DFT results

formula & space group & case & functional & remark & result \\
\hline
OsAl intermetallic & Pm-3m, cubic & Zr diffusion by exchange with a vacancy, at an Al lattice site with a paired Al vacancy, rich limits bounded by the pure elements or by spontaneously forming vacancies, no competing compounds included & RPBE on r²SCAN geometries & the same calculation in r2SCAN missed its lab check; an upper bound; diffusion in real samples may be far faster & activation energy of diffusion with equilibrium vacancies, Os-rich 5.57 eV; activation energy of diffusion with equilibrium vacancies, Al-rich 6.29 eV \\
hafnium boride (HfB2) & P6/mmm, hexagonal & Be diffusion by exchange with a vacancy, at a Hf lattice site with a paired Hf vacancy, rich limits bounded by the pure elements or by spontaneously forming vacancies, no competing compounds included & optB86b-vdW on r²SCAN geometries & the same calculation in r2SCAN missed its lab check; may not be converged with the cell's size; diffusion in real samples may be far faster & activation energy of diffusion with equilibrium vacancies, Hf-rich 9.36 eV; activation energy of diffusion with equilibrium vacancies, B-rich 6.24 eV \\
RuAl intermetallic & Pm-3m, cubic & K diffusion by exchange with a vacancy, at an Al lattice site with a paired Al vacancy, rich limits bounded by the pure elements or by spontaneously forming vacancies, no competing compounds included & PBEsol on r²SCAN geometries & the same calculation in r2SCAN missed its lab check; a structure wasn't relaxed in its final electronic state; a lower path may be missing; the vacancy wasn't relaxed in its final electronic state; diffusion in real samples may be far faster & activation energy of diffusion with equilibrium vacancies, Ru-rich 4.48 eV; activation energy of diffusion with equilibrium vacancies, Al-rich 5.74 eV \\
titanium aluminum carbide (Ti2AlC) & P6_3/mmc, hexagonal & Cd diffusion by exchange with a vacancy, substituting for Al, as a complex with a vacant Al site & DFT-r2SCAN & this method missed its lab check; diffusion in real samples may be far faster & Q with thermal equilibrium vacancies (relative to bulk Al) 3.78 eV \\
Ti2CN & I4_1/amd, tetragonal & Zr diffusion by exchange with a vacancy, ordered alloy, substitutional on the Ti site, paired with a Ti vacancy & RPBE on r²SCAN geometries & the same calculation in r2SCAN missed its lab check; diffusion in real samples may be far faster & Q with thermal equilibrium vacancies (relative to bulk Ti) 9.43 eV \\
RhAl intermetallic & Pm-3m, cubic & Pd diffusion by exchange with a vacancy, at an Al lattice site with a paired Al vacancy, rich limits bounded by the pure elements or by spontaneously forming vacancies, no competing compounds included & RPBE on r²SCAN geometries & the same calculation in r2SCAN missed its lab check; may not be converged with the cell's size; an upper bound; diffusion in real samples may be far faster & activation energy of diffusion with equilibrium vacancies, Rh-rich 2.97 eV; activation energy of diffusion with equilibrium vacancies, Al-rich 4.56 eV \\
niobium carbide (NbC) & Fm-3m, cubic & Ir diffusion by exchange with a vacancy, at a C lattice site with a paired C vacancy, rich limits bounded by the pure elements or by spontaneously forming vacancies, no competing compounds included & optB86b-vdW on r²SCAN geometries & the same calculation in r2SCAN missed its lab check; diffusion in real samples may be far faster & activation energy of diffusion with equilibrium vacancies, Nb-rich 2.69 eV; activation energy of diffusion with equilibrium vacancies, C-rich 2.81 eV \\
vanadium nitride (V2N) & P-31m, trigonal & Pt diffusion by exchange with a vacancy, substitutional on the V site, paired with a V vacancy, chemical potentials limited by the elemental phases or spontaneous vacancy formation, competing compounds neglected & optB86b-vdW on r²SCAN geometries & the same calculation in r2SCAN missed its lab check; diffusion in real samples may be far faster & activation energy of diffusion with equilibrium vacancies, V-rich 4.98 eV; activation energy of diffusion with equilibrium vacancies, N-rich 3.33 eV \\